r2SCAN+D4 predicts that CuAg3Br4 in #215 has an optical birefringence (extraordinary minus ordinary) of 0.000.

PBEsol predicts that Zn4Te3S in #215 has an optical birefringence (extraordinary minus ordinary) of 0.000.